| Formula | Symmetry | System | Functional | Remark | Result |
|---|---|---|---|---|---|
| orthorhombic In₂SiO | Fdd2 | - | PBEsol | doubtful: the average over energy may be far from the value at the Fermi level itself, and can even change the other way | density of states within about 0.4 eV of the Fermi energy 0.141 states/eV per atom |
| tetragonal V₂MoAl | P4₂/mmc | Cr dopant on a Mo site, substitution level 1/8 | HSE06 | - | density of states within about 0.4 eV of the Fermi energy 0.708 states/eV per atom |
| L12 PtCu₃ | - | Y dopant on a Pt site, substitution level 1/8 | vdW-DF2 | - | density of states within about 0.4 eV of the Fermi energy 0.371 states/eV per atom |
| cubic ScCu₅ | F4̄3m | - | r2SCAN | - | density of states within about 0.4 eV of the Fermi energy 0.521 states/eV per atom |
| tetragonal Ru₂Co₂Cu₄Al₇Cd | I4mm | long dopant–dopant distance | AM05 | - | density of states within about 0.4 eV of the Fermi energy 0.345 states/eV per atom |
| L12 Pt₃Al | - | Ga dopant on a Pt site, substitution level 1/24 | AM05 | - | density of states within about 0.4 eV of the Fermi energy 0.491 states/eV per atom |
| orthorhombic RuNi₃Si₈ | Fmmm | neutral vacancy on the Ni sublattice (site 2 of 2), 24-atom simulation cell | HSE06 | - | density of states within about 0.4 eV of the Fermi energy 0.191 states/eV per atom |
| Ba3Ga2Al3 | P63/mmc | - | TM | - | density of states within about 0.4 eV of the Fermi energy 0.471 states/eV per atom |
| rhombohedral Ir₃NiB₃ | R3̄ | - | PBEsol | - | density of states within about 0.4 eV of the Fermi energy 0.359 states/eV per atom; Hill-averaged shear modulus GH 79.88 GPa; VRH Young's modulus 218.1 GPa; C11 398.1 GPa; C12 251.6 GPa; C13 204.8 GPa |
| triclinic Sc₃Pd₇ | P1̄ | Cd dopant on a Pd site (site 4 of 4), substitution level 1/21 | r2SCAN | - | density of states within about 0.4 eV of the Fermi energy 0.300 states/eV per atom |
| trigonal RuGa₂Al₆ | P31m | neutral Ga antisite on the Al site (13-fold site), 27-atom simulation cell | vdW-DF-cx | - | density of states within about 0.4 eV of the Fermi energy 0.284 states/eV per atom |
| rhombohedral Y₃AlO | R3̄m | - | HSE06 | - | density of states within about 0.4 eV of the Fermi energy 0.520 states/eV per atom |
| hexagonal Ta₅C₂N₃ | P6̄m2 | neutral vacancy on the N sublattice (site 2 of 2), 40-atom simulation cell | r2SCAN | - | density of states within about 0.4 eV of the Fermi energy 0.378 states/eV per atom |
| orthorhombic CaTi₂O₄ | Cmcm | Pt dopant on a Ca site, substitution level 1/6 | GFN1-xTB (tight binding) | - | density of states within about 0.4 eV of the Fermi energy 0.846 states/eV per atom |
| cubic Pd₃In | Pm3̄m | Rh dopant on a Pd site, substitution level 1/24 | SCAN+rVV10 | - | density of states within about 0.4 eV of the Fermi energy 0.754 states/eV per atom |
| tetragonal Ir₂CuO₆ | P4₂/mnm | - | r2SCAN | - | density of states within about 0.4 eV of the Fermi energy 0.661 states/eV per atom |